With HSE06 ΔSCF on r2SCAN+rVV10 geometries, we obtain for a C atom (in CH3; bonded to 3 H, and to Ti of the surface) of the adsorbed product of the step AlMe3 → AlMe2* + Me* on clean (110) face of TiO2 in the rutile structure (coverage 0.87 per nm²) (remark: its lab check passed, but had no case like this; the product may have lower forms) a C 1s binding energy (referenced to the vacuum level of the adsorbate-free surface, calibrated to one measured line) of 288.50 eV. With PBEsol ΔSCF on r2SCAN+rVV10 geometries, we obtain for a C atom (bonded to 2 H, N and C; one of 2 alike) of intact adsorbed HNEt2 on hydroxylated m-HfO2(-111) with terminal and bridging OH coverages of 2.3 and 2.3 nm⁻² (coverage 0.76 per nm²) (remark: its lab check passed, but had no case like this) a C 1s binding energy (referenced to the vacuum level of the adsorbate-free surface, calibrated to one measured line) of 290.70 eV. With PBEsol ΔSCF on r2SCAN+rVV10 geometries, we obtain for a C atom (in C9H24HfN3; bonded to 3 H and N; one of 3 alike) of the adsorbed product of the step Hf(NEtMe)4 → Hf(NEtMe)3* + NEtMe* on bare α-quartz SiO2(0001), closed by siloxane bridges (coverage 0.70 per nm²) (remark: its lab check passed, but had no case like this; the product may have lower forms) a C 1s binding energy (referenced to the vacuum level of the adsorbate-free surface, calibrated to one measured line) of 291.04 eV. With PBEsol ΔSCF on r2SCAN+rVV10 geometries, we obtain for a C atom (bonded to 2 H, C and Si) of intact adsorbed Si(nPr)Cl3 on hydroxylated monoclinic ZrO2(-111) surface (4.5 bridging OH/nm²) (coverage 0.75 per nm²) (remark: its lab check passed, but had no case like this; partly dissociated, with a bond stretched by over 18%; at best metastable, as a reacted form is lower; a bond of the surface opens) a C 1s binding energy (referenced to the vacuum level of the adsorbate-free surface, calibrated to one measured line) of 288.39 eV. Calculations on a C atom (bonded to 3 C) of intact adsorbed Ru(EtCp)2 on bare (0001)-oriented β-Si3N4 surface (coverage 0.67 per nm²) with HSE06 ΔSCF on r2SCAN+rVV10 geometries (remark: its lab check passed, but had no case like this; the surface is metastable, as it has a lower form; partly dissociated, with a bond stretched by over 18%; less sure, as electrons probably drifted into a level that the hole pulls down) yield a C 1s binding energy (referenced to the vacuum level of the adsorbate-free surface, calibrated to one measured line) of 290.38 eV. Calculations on a C atom (in a molecule with no bond to the surface; bonded to 3 H and C) of intact adsorbed BuNH2 on hydroxylated α-Al2O3(0001) (15.3 bridging OH/nm²) (coverage 0.73 per nm²) with HSE06 ΔSCF on r2SCAN+rVV10 geometries yield a C 1s binding energy (referenced to the vacuum level of the adsorbate-free surface, calibrated to one measured line) of 289.73 eV. Calculations on a C atom (bonded to 2 H and 2 C) of intact adsorbed CpH on Ru(0001) surface with a 1/4 ML p(2×2) oxygen adlayer in hcp hollow sites (coverage 0.99 per nm²) with RPBE ΔSCF on r2SCAN+rVV10 geometries (remark: its lab check passed, but had no case like this; a bond of the surface opens) yield a C 1s core-level binding energy (CLBE, Fermi-level reference, aligned to one measured peak) of 284.32 eV. Calculations on a C atom (bonded to 3 C, and to O of the surface) of intact adsorbed (1,3-cyclohexadiene)(methylcyclopentadienyl)iridium on Ir(111)-(2×2) with 0.25 ML of O in fcc sites (coverage 0.98 per nm²) with PBEsol ΔSCF on r2SCAN+rVV10 geometries (remark: its lab check passed, but had no case like this; partly dissociated, with a bond stretched by over 18%; a bond of the surface opens) yield a C 1s core-level binding energy (CLBE, Fermi-level reference, aligned to one measured peak) of 285.51 eV. Calculations on a C atom (bonded to 3 H and Si; one of 3 alike) of intact adsorbed SiMe3F on clean Mo(110) surface (coverage 0.89 per nm²) with RPBE ΔSCF on r2SCAN+rVV10 geometries (remark: its lab check passed, but had no case like this; at best metastable, as a reacted form is lower; the hole is probably overscreened in this small cell) yield a C 1s core-level binding energy (CLBE, Fermi-level reference, aligned to one measured peak) of 284.54 eV. With r2SCAN ΔSCF on r2SCAN+rVV10 geometries, we obtain for a C atom (in C3H9O3Sn; bonded to 3 H and O; one of 3 alike) of the adsorbed product of the step O-H* + Sn(OMe)4 → O-Sn(OMe)3* + MeOH on hydroxylated wurtzite ZnO(0001) (5.6 bridging OH/nm²) (coverage 0.92 per nm²) (remark: its lab check passed, but had no case like this; the slab has an unscreened polarization field; the slab's own field lowers the top's lines by roughly 0.2 eV against the substrate's; the product may have lower forms) a C 1s binding energy (referenced to the vacuum level of the adsorbate-free surface, calibrated to one measured line) of 289.50 eV.